When a neutral arsenic vacancy (site 2 of 6) in Al7As8In (Pmm2) (simulation box of 32 atoms) is calculated with r2SCAN+rVV10 (remark: doubtful), the net spin moment of the cell is 1 μB. We ran r2SCANh on a neutral antimony vacancy (next to 4 Ga) in AlGa4InSb6 (P2) (simulation box of 24 atoms) and found that its net spin moment of the cell is 1 μB and its largest spin moment on one atom is 0.103 μB.